First-principles data

r2SCAN predicts that WF5 (C2/c, No. 15) (+2.4% (001) biaxial strain) has a density of states within about 0.4 eV of the Fermi level of 0.543 states/eV per atom.
PBEsol predicts that La3Tl2Ga (P-3m1, No. 164) (remark: doubtful: it relaxed to a cell whose proportions differ from the given one's by over 8%) has a density of states within about 0.4 eV of the Fermi level of 0.854 states/eV per atom.
rVV10 predicts that WReSSe3 (Pmn21, No. 31) has a density of states within about 0.4 eV of the Fermi level of 0.391 states/eV per atom.
r2SCAN gives ZnPdCu2 (P4/mmm) a density of states within about 0.4 eV of the Fermi level of 0.225 states/eV per atom and a highest zone-centre vibration of the computed cell of 246.5 cm⁻¹.
r²SCAN+rVV10 predicts that BaPtNi (Imma) has a density of states within about 0.4 eV of the Fermi level of 0.514 states/eV per atom.
r2SCAN predicts that TaV3Rh4 (I4/mmm, No. 139) has a density of states within about 0.4 eV of the Fermi level of 1.006 states/eV per atom, a highest zone-centre vibration of the computed cell of 264.2 cm⁻¹ and an energy of mixing from VRh and TaRh in the P4/mmm structure of 12.32 meV/atom.
r2SCAN gives MgSc2Hf (Cmmm, No. 65) a density of states within about 0.4 eV of the Fermi level of 0.970 states/eV per atom.
PBEsol gives Mn2BiSe (C2/m, No. 12) a density of states within about 0.4 eV of the Fermi level of 0.623 states/eV per atom, a spin polarisation near the Fermi level of -26.20 %, a highest zone-centre vibration of the computed cell of 195.4 cm⁻¹ and a largest spin moment on one atom of 3.833 μB.
HSE12s gives SrCu2O3 (Pmmn, No. 59) (ε_[001] = -1%, uniaxial) a density of states within about 0.4 eV of the Fermi level of 0.239 states/eV per atom, an energy relative to the unstrained cell of 0.462 meV/atom and a uniaxial stress, positive in tension of -1.101 GPa.
PBEsol+SOC predicts that MoSi5Ge6 (P3m1, No. 156) has a density of states within about 0.4 eV of the Fermi level of 0.359 states/eV per atom.
HSE06 gives Pt2InF8 (C2/m, No. 12) a density of states within about 0.4 eV of the Fermi level of 0.173 states/eV per atom.
PBEsol gives Nb6MoW2Pt3 (Immm, No. 71) (remark: doubtful: the cells may differ in a second way, such as a distortion that only some of them made, so their differences needn't come from the stated change) a density of states within about 0.4 eV of the Fermi level of 1.004 states/eV per atom and a highest zone-centre vibration of the computed cell of 231.2 cm⁻¹.